First-principles data

Q: What does DFT (r2SCAN) give for strontium oxide (SrO) (space group P63/mmc, no. 194)?
A: The ω_max(Γ) of the simulation cell is 479.9 1/cm.

Q: What does AM05 give for ordered Ga0.75Al0.25P0.5As0.5 (space group Pmm2, no. 25) (pressure: 0.5 GPa)?
A: The calculated electronic band gap is 1.2 eV.

Q: What does r2SCAN+rVV10 give for S5 Se1 W2 Zr1 (space group Cm, no. 8) ((001)-plane biaxial strain: +0.75%)?
A: The frequency of the lowest Γ-point optical mode (negative values denote imaginary frequencies) is 58.49 1/cm.

Task: estimate the DFT-PBEsol result for lithium iridium bismuth oxide (LiIrBi2O6) (space group R3, no. 146) ((11-20)-plane biaxial strain: -2.4%).
Answer: frequency of the lowest Γ-point optical mode (negative values denote imaginary frequencies) 93.14 1/cm

Q: What does DFT (LDA) give for barium strontium oxide (BaSr2O3) (space group Immm, no. 71)?
A: The frequency of the lowest Γ-point optical mode (negative values denote imaginary frequencies) is 67.58 1/cm, the one-third of the trace of the high-frequency dielectric tensor is 4.041 and the static refractive index n(0) averaged over directions is 2.010.

Task: estimate the hybrid DFT (HSE06) result for ordered Ga0.25Al0.25In0.5P0.25As0.75 (space group Pmm2, no. 25).
Answer: frequency of the lowest Γ-point optical mode (negative values denote imaginary frequencies) 58.32 1/cm

Task: estimate the DFT-PBEsol result for Cd2 Mg4 O1 S1 Te4 (space group C2, no. 5).
Answer: formation energy from the elements -0.9 eV per atom

Q: What does optB86b-vdW give for AuNi2Si (space group I4/mcm)?
A: The cell volume per atom is 13 Å³/atom.

Task: estimate the PBEsol on HSE06 bands+SOC result for B3 N2 P1 (space group I-4m2, no. 119) (under uniaxial strain of -0.8% in the [110] direction).
Answer: isotropically averaged electron mobility μe at 300 K 508.4 cm²/Vs, electron mobility μe in the loading direction at T = 300 K 206.8 cm²/Vs, average μe perpendicular to the stress direction at T = 300 K 659.3 cm²/Vs, p-type carrier mobility at 300 K (orientational average) 149.4 cm²/Vs and mean hole mobility transverse to the applied stress at 300 K 131.6 cm²/Vs

Task: estimate the HISS result for Cd1 Ga1 In1 Se2 Te2 (space group C2, no. 5).
Answer: calculated electronic band gap 2.1 eV

Q: What does DFT (r2SCAN) give for Ca4PbTe5 (space group I4/mmm) (+3.6% shear strain between [100] and [001])?
A: The frequency of the lowest Γ-point optical mode (negative values denote imaginary frequencies) is 28.99 1/cm.

Q: What does PBEsol+DMFT give for Ti4LiAg (space group P4/mmm)?
A: The max. long-lived d moment (PM state) is 0.136 Bohr magnetons, the max. instantaneous d moment is 1.696 Bohr magnetons and the quasiparticle mass renormalization is 1.168.